First-principles data

Ti4MoRu3 (P4/mmm)
functional: DFT (r2SCAN)
ε1 at 633 nm: 11
imaginary part of the dielectric function at 633 nm: 37

Sr7Ge6 (#62)
functional: DFT (r2SCAN)
hydrostatic bulk modulus: 36.4 GPa

Fe2SrGe2 (#12)
functional: DFT (r2SCAN)
remark: metallic, and in good metals electrons carry most of the heat
Pugh ratio (K/G): 1.42
longitudinal wave speed cL: 4.63 km s⁻¹
transverse acoustic velocity: 2.79 km s⁻¹
Debye-averaged speed of sound: 3.08 km s⁻¹
Debye temperature (ΘD): 346 K
minimum lattice thermal conductivity: 0.81 W/m·K

CaAg2Zn10 (Fmmm)
functional: DFT (r2SCAN)
elastic stiffness C44: 55.3 GPa
elastic stiffness C55: 26.7 GPa
elastic stiffness C66: 33.9 GPa